DFT results

We ran optB88-vdW//rev-vdW-DF2 on the reaction HCOOH* → HCO* + OH* on Ru(0001) precovered with 1.3 chd per nm² (1.59 nm² cell, chd: 1,3-cyclohexadiene) (remark: not checked against measurements; an adsorbed state may be short-lived; the search may have missed a lower arrangement of the layer) and found that its reaction energy for separately adsorbed reactants and products is -0.55 eV.

We ran transition-state theory on RPBE with PBEsol's prefactor on a lone rhodium adatom at a B step on Rh(111) whose edge has bismuth in every second site (remark: the same calculation in r2SCAN+rVV10 missed its lab check on barriers; the added element's arrangement is assumed) and found that its terrace diffusion hop rate per path at 25 °C is 2.8e+09 s⁻¹.

When interstitial K in wurtzite BeO [P63mc] is calculated with DD-RSH-CAM, the K–O nearest-neighbour bond length for charge +1 is 2.10 Å.

When a free-standing (100) film of 8 cation layers cut from polar orthorhombic (Pmn21) HfO2 (indexed on a 3.4 × 5.1 × 3.8 Å cell, with 3 H2O taken up on each face per 39 Å² cell) is calculated with r²SCAN+rVV10 (remark: the same calculation in HSE06 missed its lab check; sensitive to the arrangement of H; the k-mesh can miss a band edge), the bulk-referenced ionization potential (average of the two surfaces) is 5.98 eV.

We ran r²SCAN+rVV10 on r²SCAN geometries on cleavage along the (101) plane of O2Ti [No. 136] (rutile structure, cleaved between atomic layers 0.97 Å apart, both surfaces O-terminated) (remark: not checked against measurements) and found that its ideal work of separation W_sep to create two unrelaxed surfaces is 4.38 J m⁻² and its maximum traction under rigid separation (estimated at the r2SCAN peak-traction opening) is 35.2 GPa.

We ran RPBE ΔSCF on r²SCAN+rVV10 geometries on a Cl atom (in Cl3Si; bonded to Si; one of 3 alike) of reacted Si2Cl6 (split into Cl3Si (on Pt), Cl2Si (on Pt) and Cl (on Pt)) on bare Pt(111) (coverage 0.94 per nm²) (remark: not checked against measurements; other products may be lower) and found that its Cl 2p3/2 binding energy shift relative to Cl bonded to Si in gas-phase Si2Cl6 (work function of the adsorbate-free surface added) is -2.04 eV.

When P on Si's site next to interstitial H in HfSiO4 [I41/amd] (charge -1, spin 1/2, about C1 symmetry, nucleus: P with 1 H at 1.40 Å and 4 O at 1.69 to 1.78 Å, part of the defect and with the most spin) is calculated with r²SCAN on HSE06 geometries (remark: this charge is never the stable one), the spin density integrated over the atom's Voronoi cell is 0.437 electrons.

We ran rev-vdW-DF2//r²SCAN+rVV10 on the reaction I* + H* → HI(g) (recombinative desorption) at neighbouring atoms of two dimers in one row (Ge-I and Sn-H) on otherwise H-terminated Ge(001)-(2×1) (lateral cell area of 2.56 nm²) (remark: r2SCAN+rVV10 missed its lab check on barriers; no saddle was found) and found that its Ea is 1.82 eV.

When the N PKA in BN (hexagonal BN structure, bonded to 3 B, 192-atom cell at 0 K, at r2SCAN+rVV10's lattice, kicked about 3° off [10-10], 57° from pointing at a bonded neighbour, on a line that passes 0.1 Å from the B atom 2.9 Å ahead, one trajectory after a recoil of 32.6 eV) is calculated with PBEsol on r²SCAN geometries (remark: not checked against measurements), the maximum potential energy along the trajectory relative to the perfect crystal is 23.95 eV.

When an ordered monolayer of the phosphonic acid C7H9O3P (R-PO(OH)2 → RPO3H* + ½ H2, R = benzyl) on clean tungsten (110) surface is calculated with optB88-vdW on rev-vdW-DF2 geometries (remark: not checked against measurements; a small difference, which magnifies errors), the incremental reaction energy per added molecule (3.54 → 4.04 nm⁻², negative if exothermic) is -3.7 eV and the incremental reaction energy per added molecule (4.04 → 4.72 nm⁻², negative if exothermic) is -2.8 eV.

We ran RPBE//rev-vdW-DF2 on the reaction Nb(CH3)3Cl2* → Nb(CH3)2Cl2* + CH3* on Si-terminated NbSi2(10-12) precovered with 3.3 N(CH3)2 per nm² (lateral cell area: 1.53 nm²) (remark: the layer rearranges into a higher form than its reference, and a lower one may exist; the search may have missed a lower arrangement of the layer) and found that its ETS relative to the gas-phase reactant is 2.21 eV and its ΔΔE_TS (covered − clean, each vs. gas phase) is 1.65 eV.

When W replacing Zn, plus added H, near the interface of an amorphous Al2O3 layer on amorphous InGaZn4O7 (at a depth of 6.9 Å in amorphous InGaZn4O7 from interface 1) is calculated with TASK (remark: one site in one model; shallow levels aren't counted; a lower state of another sort isn't counted), the q(EF = E_VBM), a-InGaZn4O7 is 5 e and the equilibrium defect charge in the n-type limit, EF = EC of amorphous InGaZn4O7 is 3 e.

We ran LAK on r²SCAN geometries on an O atom (bonded to 4 In; 3.76 Å from the defect) at an O vacancy holding two H (charge +2; as one H on metal and a hydroxyl; the missing O was bonded to 3 In; nearest metals In at 2.2 Å, In at 2.3 Å, In at 2.4 Å, In at 3.2 Å and In at 3.2 Å) in non-crystalline In2O3 (remark: such values missed their lab check; a learned potential made the glass) and found that its C_Q(¹⁷O) is -1.98 MHz.

When a C atom (in C6H8Ru; bonded to H, 2 C and Ru; one of 4 alike) of reacted (benzene)(1,3-cyclohexadiene)ruthenium (split into C6H8Ru (on Mo and O) and C6H6 (with no bond to the surface)) on Mo(110) with one threefold-site O atom per two top-layer Mo atoms (2×1 periodicity) (adsorbate coverage of 0.89 per nm²) is calculated with r²SCAN ΔSCF on r²SCAN+rVV10 geometries (remark: not checked against measurements; other products may be lower), the core-level C 1s binding-energy shift (relative to C bonded to H, 2 C and Ru in gaseous Ru(C6H6)(chd), a mean over 4 such atoms, after adding the adsorbate-free surface's work function) is -0.05 eV, the initial-state part of the C 1s shift (relative to C bonded to H, 2 C and Ru in gaseous Ru(C6H6)(chd), a mean over 4 such atoms, after adding the adsorbate-free surface's work function) is 1.89 eV and the final-state (screening) part of the C 1s shift (relative to C bonded to H, 2 C and Ru in gaseous Ru(C6H6)(chd), a mean over 4 such atoms, after adding the adsorbate-free surface's work function) is -1.94 eV.

We ran r²SCAN+rVV10 on Sc-doped antipolar orthorhombic Pbca Hf0.75Zr0.25O2 with 12.5% Sc on the cation sites and 3.12% charge-compensating O vacancies on the O sites (stress-free, Hf21Zr7Sc4O62 SQS supercell, one configuration) (remark: not checked against measurements) and found that its energy relative to the polar orthorhombic Pca2_1 phase is -8.1 meV per formula unit.

When the C interstitial near the SiO2/4H-SiC(11-20) interface (1.3 Å into the amorphous SiO2 from interface 2, bonded to 1 C + 1 H + 1 O + 1 Si at charge +2, bonded to 1 O + 2 Si at charge -2) is calculated with TASK (remark: one site in one model; one charge is only metastable; the defect moves or rebonds away from this site; the same calculation in HSE06 missed its lab check), the thermodynamic charge-state transition energy (+1/0) measured from the valence band top of 4H-SiC is -0.13 eV.

We ran r²SCAN with half a core hole on an O atom (neighbours Ga at 1.84 Å (which has 4 O), Zn at 1.96 Å (4 O), In at 2.04 Å (4 O); 2.72 Å from the defect) at an O vacancy (charge +2; the missing O was bonded to 2 In and 1 Zn; nearest metals In at 2.3 Å, In at 2.6 Å, Zn at 2.8 Å, Ga at 2.9 Å and Ga at 3.4 Å) in a-In–Ga–Zn–O with cation ratio In:Ga:Zn = 3:2:1 (smeared by 1 eV, energy axis anchored to the peak position measured for ZnO) (remark: such values missed their lab check; a learned potential made the glass) and found that its photon energy at which the O K-edge absorption cross section first reaches 0.25 Mb is 531.55 eV, its center of mass of the O K-edge XAS spectrum between 528 and 548 eV is 538.99 eV, its O K-edge XANES peak energy (peak 1 of 3) is 535.1 eV, its absorption peak position E_peak at the O K edge (peak 2 of 3) is 538.0 eV and its O K-edge XANES peak position (peak 3 of 3) is 546.7 eV.

When an O atom (bonded to 2 In and 2 Zn; 3.16 Å from the defect) at an O vacancy (charge +2; the missing O was bonded to 4 In; nearest metals In at 1.7 Å, In at 2.5 Å, In at 2.7 Å, In at 2.7 Å and Zn at 3.5 Å) in a-InZnO (In:Zn = 1:1) is calculated with r2SCAN (remark: not checked against measurements; a learned potential made the glass; the structure isn't a minimum in HSE06; without the cell's charged background, about 0.2 eV higher per unit of positive charge; with the core hole its sign may differ), the initial-state O 1s core-level binding energy shift relative to the O average in the defect-free film is 0.61 eV and the initial-state contribution to the O 1s binding energy shift, referenced to the same atom with no defect present is 0.23 eV.

We ran DD-PBE0 on HSE06 geometries on Li on Al's site next to Sc on Al's site in wurtzite AlN [P63mc] (charge 0, spin 1, about Cs symmetry, nucleus: Sc with 5 N at 2.02 to 2.88 Å, part of the defect, 4.42 Å from the atom with the most spin) and found that its spin density integrated over the atom's Voronoi cell is 0.008 electrons.

We ran r²SCAN-D4//ωB97X-D3(BJ) on the gas-phase ligand-exchange reaction GeH3CH3 + Al(CH3)3 → GeH2(CH3)2 + AlH(CH3)2 (remark: not checked against measurements) and found that its reaction enthalpy ΔHr (298 K) is 16.8 kJ/mol.

When the aqueous oxidation of the Si-Si bond of Si(SiH3)2(OH)-SiH3 (a cluster model of silicon) by H2O2 (4 further explicit waters, etchant at 1 mol/L, multistep oxidation) is calculated with LC-ωPBE-D3(BJ)/SMD//B3LYP-D4 (remark: this method missed its lab check; in ωB97M-V/SMD it lies below a neighboring minimum, so is no barrier from that side), the G(TS1) − G(separated reactants) for Si–O bond formation with H transfer at 25 °C is 78.5 kJ/mol.

We ran RPBE//rev-vdW-DF2 on the reaction Si2H6* → 2 SiH3* on Si-terminated tetragonal WSi2(112) precovered with 8.0 Cl per nm² (1.24 nm² cell) (remark: the surface itself rearranges; the layer has a lower arrangement that the search missed; may include a further rebuilding of the surface; no saddle, and the path may rise further; the reactant is unbound in this method, so this means little) and found that its Ea along the proposed path (from the adsorbed reactant) is 2.87 eV.

When an unsupported Ø 1.35 nm nanowire with [010] axial orientation, made of PtSi [No. 62] (Pt17Si17 per period, 34 atoms in total) is calculated with PBEsol on rescaled r²SCAN geometries (remark: this method missed its lab check on elements' work functions), the work function is 4.87 eV.

We ran r²SCAN+rVV10 on the reaction Si-N + H2 → Si-H + H-N of one molecule with one Si-N bond in amorphous hydrogenated silicon carbonitride (a-SiCN:H) containing 21 at.% hydrogen (Si46N32C26H28 model) (one bond chosen as representative, 1.79 Å long, coordination 4 N at the attacked Si and 3 Si at the leaving N, angles to the bond at that N 115° and 124°) (remark: the glass is a bond-switching model; this glass's gap and easiest reactions may be those of defects) and found that its zero-point shift in the energy of the molecular precursor state at the bond (free gas and empty glass as reference) is 0.16 eV, its ZPE correction to the barrier measured from the separated reactants (free gas and empty glass) is 0.12 eV and its ZPE correction to the reaction energy (from the gas-phase molecule and pristine glass) is 0.32 eV.